Computed values

GdPd2Ge in Pnma
functional: r²SCAN
formation energy from the elements: -0.90 eV per atom

LiCdF4 in P-1
functional: r²SCAN
formation energy from the elements: -2.22 eV per atom

GdAg2FeO4 in P-3m1
functional: r2SCAN+U
formation energy from the elements: -1.69 eV per atom

LiBaAs2 in Pnma
functional: r2SCAN+rVV10
formation energy from the elements: -0.96 eV per atom